Calculated properties

NbCrNi14 (P4/mmm), neutral Nb-on-Ni antisite (site 5 of 5), 32-atom cell | r2SCAN meta-GGA (remark: doubtful) | net spin moment of the cell 13.12 μB